Calculated properties

Formula  Symmetry  Case  Theory  WF [eV]
V3B4 (vanadium boride)  Immm, #71  (112)-oriented surface  r²SCAN  4.72
Nb3P (niobium phosphide)  P4_2/n, #86  (110)-oriented surface  r²SCAN  3.40
Ti2Mo2C3 (titanium molybdenum carbide)  C2/m, #12  (001)-oriented surface  PBEsol  3.83
WB4  P63/mmc  (10-10) surface  r²SCAN  5.37
HgPb2Sb2 (mercury lead antimonide)  R-3m, #166  (01-15)-oriented surface  r²SCAN+rVV10  4.08
intermetallic CsHg3Bi (101)  Cmcm, #63  -  r²SCAN+rVV10  3.44
NbWB3  Cmcm  (170) surface  r²SCAN  4.48
Pd5Se4 (palladium selenide)  I4/m, #87  (110)-oriented surface  r²SCAN  5.14
Fe3Pb  Pmmn  (012) surface  r²SCAN  4.25
CsAg3Te3  Pm-3n  (111) surface  r²SCAN  4.69
Ca4Nb25O40 (calcium niobium oxide)  P2/m, #10  (001)-oriented surface  r²SCAN  4.38
intermetallic TiIr3Al2 (10-13)  P-3m1, #164  -  r²SCAN  4.84